| compound | case | method | remark | average Bader charge on the cations of cation plane 1, counting from the surface of higher vacuum energy [e] | average Bader charge on the cations of cation plane 2, counting from the surface of higher vacuum energy [e] | average Bader charge on the cations of cation plane 3, counting from the surface of higher vacuum energy [e] | average Bader charge on the cations of cation plane 4, counting from the surface of higher vacuum energy [e] | average Bader charge on the cations of cation plane 5, counting from the surface of higher vacuum energy [e] |
|---|---|---|---|---|---|---|---|---|
| free-standing La2O3 (10-10) thin film of 5 cation layers (hexagonal, P-3m1) | indexed with a = 3.9 Å, b = 3.9 Å, c = 6.1 Å, no adsorbates | r²SCAN+rVV10 | not checked against measurements | 2.05 | 2.08 | 2.08 | 2.08 | 2.05 |